Simulation summary

r2SCAN, of the electrons alone, at long wavelengths predicts that BaSiN2 in Cmce has a refractive index n of 2.213 and a linear birefringence of 0.066.
HSE06, on the structure from r2SCAN+U, of the electrons alone, at long wavelengths predicts that Mg3NiO4 in Pm-3m has a refractive index n of 1.882 and a linear birefringence of 0.000.
r2SCAN, of the electrons alone, at long wavelengths predicts that AgCd2InS4 in #31 has a refractive index n of 2.417 and a linear birefringence of 0.022.
In experiments on Nb2O5 (C2/c), the refractive index is 2.64 (B, at 632.8 nm). HSE06, of the electrons alone, at long wavelengths gives B-niobia in #15 a refractive index n of 2.254 and a linear birefringence of 0.245.
HSE06, of the electrons alone, at long wavelengths gives monoclinic lanthanum orthotantalate a refractive index n of 2.092 and a linear birefringence of 0.045.
PBEsol, on the structure from r2SCAN+rVV10, of the electrons alone, at long wavelengths predicts that GdBiTe3 in #160 has a refractive index n of 3.978 and a linear birefringence of 0.602.
PBE0, of the electrons alone, at long wavelengths gives HfSnO4 in #13 a refractive index n of 1.998 and a linear birefringence of 0.053.
When Sc2O3 (cubic, Ia-3) is measured, the refractive index is 1.964. r2SCAN, of the electrons alone, at long wavelengths gives scandium(III) oxide in #167 a refractive index n of 2.095 and a linear birefringence of 0.073.
r2SCAN, of the electrons alone, at long wavelengths gives Ba3SnP3 in #14 a refractive index n of 3.040 and a linear birefringence of 0.073.
PBE0, of the electrons alone, at long wavelengths predicts that LiY(SeO4)2 in #82 has a refractive index n of 1.773 and a linear birefringence of 0.029.
HSE06, of the electrons alone, at long wavelengths gives calcium niobium gallium silicate in #150 a refractive index n of 1.787 and a linear birefringence of 0.071.
HSE06, of the electrons alone, at long wavelengths gives La3BiO6 in R-3 a refractive index n of 2.054 and a linear birefringence of 0.042.